{"compound": "YIrP", "space_group": "P-6m2", "method": "vdW-DF2", "remark": "without LO-TO splitting", "highest Γ-point phonon frequency [1/cm]": 301}
{"compound": "VFeGa", "space_group": "I4mm", "method": "GGA-PBEsol", "remark": "without LO-TO splitting", "highest Γ-point phonon frequency [1/cm]": 362}